Simulation summary

Calculations on Na4SrAs2 (R-3m, #166) with r2SCAN+rVV10 yield a mean atomic volume of 25 Å³ per atom.
With rev-vdW-DF2, we obtain for KAuTe (Pmma, #51) a calculated density of 5.65 g/cc.
With DFT-PBE, we obtain for Rb3Mo2Cl9 (R3m, #160) a maximum magnetic moment on an individual atom of 1.92 Bohr magnetons and a saturation magnetization of 0.16 T.
Calculations on Sc2AlSi2 (P4/mbm, #127) with DFT-r2SCAN yield a calculated bandgap energy of 0.0 eV.